First-principles data

Crystal & Space group & System & Method & Remark & ΔE$_{sub}$ [eV] \\
\hline
Ba$_{2}$LaO$_{6}$Ta & No. 148 & Li at the Ta position, 1 of 4 replaced & DFT (PBEsol) & - & 12.63 \\
Hf$_{3}$Se$_{9}$TeV$_{2}$ & No. 156 & Ga at the vanadium position (next to 6 Se), 1 of 6 replaced & r2SCAN+D3(BJ) & - & 1.36 \\
Cl$_{4}$FTiTl$_{2}$ & No. 123 & Br at the Cl position, 1 of 16 replaced & PET-OMat-S (machine-learned potential) & - & 0.50 \\
Cd$_{2}$HgSe$_{2}$Te & No. 8 & Sb at the Se position (next to 2 Cd and 2 Hg), 1 of 12 replaced & PET-OMat-S (machine-learned potential) & - & 1.35 \\
CaGa$_{4}$O$_{7}$ & No. 15 & Ge at the Ga position (site 1 of 2), 1 of 8 replaced & DFT (PBEsol) & - & 2.02 \\
cubic perovskite CsF$_{3}$Sr & - & Sc at the Sr position, 1 of 8 replaced & PET-OMat-S+D3(BJ) (machine-learned potential) & - & 0.01 \\
Al$_{3}$GaY$_{2}$Zn$_{4}$ & No. 115 & Sn at the Ga position, 1 of 4 replaced & r2SCAN-L & doubtful: it includes the strain energy of another functional's geometry & 0.55 \\
HO$_{2}$RbS & No. 12 & N at the O position (site 2 of 3), 1 of 16 replaced & r2SCAN meta-GGA & - & 4.90 \\